At the r2SCAN level, near-interfacial V_O defect containing 2 added F atoms, a-Al₂O₃ on a-InGaZn₄O₇ (in the amorphous Al₂O₃, 0.7 Å away from interface 1) (remark: one site in one model; shallow levels aren't counted) shows an equilibrium charge state over the entire bandgap of amorphous InGaZn₄O₇ of 0.00 e.
According to TASK, missing O atom near the interface of amorphous HfO₂ with amorphous InGaZn₄O₇ (in the amorphous InGaZn₄O₇, 0.1 Å away from interface 2) (remark: one site in one model; shallow levels aren't counted; a lower structure may be missing) has an equilibrium charge state over the entire bandgap of amorphous InGaZn₄O₇ of 2 e.